Simulation summary

1. Ca2 La1 Nb1 O6 [#12]: SevenNet-0 (machine-learned potential) bulk modulus 121 GPa
2. BaCdGeS4 [P21/m]: PET-OMAD-S (machine-learned potential) bulk modulus 31 GPa